Within r2SCAN+rVV10, Fr2AuI7 (I4/mmm) is found to have an Au 5d PDOS per atom integrated over occupied states of 9.5, a band center ε_5d − E_VBM of occupied Au states of -4.13 eV, an I 5p PDOS per atom integrated over occupied states of 5.3 and a band center ε_5p − E_VBM of occupied I states of -1.70 eV.

PdAg4Au7 (P-1) was studied in r2SCAN, where its Pd 4d PDOS per atom integrated over occupied states equals 9.5, its occupied Pd 4d band centre relative to E_F equals -2.21 eV, its Ag 4d PDOS per atom integrated over occupied states equals 9.9, its occupied Ag 4d band centre relative to E_F equals -4.61 eV, its Au 5d PDOS per atom integrated over occupied states equals 9.8 and its occupied Au 5d band centre relative to E_F equals -4.26 eV.

Within r2SCAN+rVV10, KTl2HoCl6 (R-3) is found to have a Cl 3p PDOS per atom integrated over occupied states of 5.5 and a band center ε_3p − E_VBM of occupied Cl states of -1.43 eV.

LiPbGaF6 (P312) was studied in r2SCAN, where its Pb 6s PDOS per atom integrated over occupied states equals 1.9, its band center ε_6s − E_VBM of occupied Pb states equals -4.14 eV, its Pb 6p PDOS per atom integrated over occupied states equals 0.6, its band center ε_6p − E_VBM of occupied Pb states equals -3.39 eV, its Ga 4s PDOS per atom integrated over occupied states equals 0.4 and its band center ε_4s − E_VBM of occupied Ga states equals -6.00 eV.